A substitutional Mo atom (Mo<sub>Ge</sub>) in Ge (charge-neutral, N↑ − N↓ = 2) was studied in PBEsol (remark: from a small supercell, whose images affect the defect strongly; the host's gap nearly or wholly closes in this functional), where its Mo–Ge stretching force constant for the 4 nearest Ge neighbors equals 9.0 eV/Å².